## AgCuGa₂Se₄ (I4̄, tetragonal)
r²SCAN results
V/N: 23.3 Å³ per atom

## Cu₄GaPt (P3̄m1, trigonal)
r²SCAN results
real part of the dielectric constant at a wavelength of 633 nm: -11
imaginary part of the dielectric function at 633 nm: 9.4